{"compound": "BaTe(100)/PbS(111) stack", "method": "r2SCAN+rVV10 with HSE06 band edges", "valence offset (film less substrate) [eV]": -0.67}
{"compound": "R-3m YOF(0001) on C2/c Y2GeO5(20-1)", "method": "r2SCAN+rVV10 with HSE06 band edges", "valence offset (film less substrate) [eV]": -0.52, "conduction offset (film less substrate) [eV]": 0.28}